We ran LDA on the (101̄0) face of wurtzite silicon carbide (5.3 Å film, hydrogen-capped) and found that its theoretical band gap is 3.27 eV. When bulk SiC (2H, P63mc) is measured, the band gap is 3.2 eV.

We ran PBEsol on rhombohedral MgHgZn₃S₅ (#160) and found that its theoretical band gap is 0.90 eV.

When the (010) surface of Pt2AgCu4Al3 (Cm) (8.4 Å film) is calculated with r2SCAN, the theoretical band gap is 0.00 eV.

We ran PBE on the (101̄0) face of 2H-aluminum nitride (10.8 Å film) and found that its theoretical band gap is 2.76 eV. Experimentally, bulk AlN (wurtzite, P63mc) has a band gap of 6.1 eV (0 K).